Computed values

GGA-PBEsol predicts that Sc<sub>2</sub>YN<sub>3</sub> (P-3m1) (+1% equibiaxial strain in (0001)) has a density of states within about 0.2 eV of the Fermi energy of 0.027 states/eV per atom, an E<sub>strained</sub> − E<sub>unstrained</sub> of 3.111 meV per atom and a direction-averaged in-plane stress σ<sub>ip</sub> (positive for tension) of 4.230 GPa.